Computed values

SevenNet-l3i5 (machine-learned potential) gives intermetallic Mn$_3$Ir (space group P6$_3$/mmc) (under an applied pressure of 2 GPa) a bulk modulus of 325 GPa. r²SCAN predicts that intermetallic Cu$_7$Cd (space group Fm-3m) has a bulk modulus of 143 GPa. GGA-PBEsol gives zirconium indium carbide (Zr$_2$In$_2$C) (space group R-3m) a bulk modulus of 105 GPa. r²SCAN gives BaGa$_2$Se$_2$Te$_2$ (space group Cccm) a bulk modulus of 26 GPa. MACE-MPA-0 (machine-learned potential) predicts that intermetallic TaNb$_2$W$_4$Cu (space group R-3m) has a bulk modulus of 257 GPa. PET-OMat-S (machine-learned potential) gives Zr2SeS (space group Ama2) a bulk modulus of 58 GPa. SevenNet-l3i5 (machine-learned potential) gives intermetallic Co$_5$Al$_3$ (space group Cmmm) a bulk modulus of 207 GPa. GGA-PBEsol predicts that intermetallic TiPd$_2$In (space group P4/mmm) has a bulk modulus of 147 GPa. PET-OMat-S (machine-learned potential) predicts that intermetallic Sc$_2$CrIr$_9$ (space group P4/mmm) has a bulk modulus of 245 GPa. GGA-PBEsol gives W4NiGaS8 (space group F-43m) a bulk modulus of 148 GPa. PET-MAD-S 1.6 (machine-learned potential) gives silver gold antimonide (Ag$_{12}$AuSb$_3$) (space group Fmm2) a bulk modulus of 87 GPa. SevenNet-0 (machine-learned potential) predicts that intermetallic Pt$_7$In$_3$ (space group C2/m) has a bulk modulus of 180 GPa.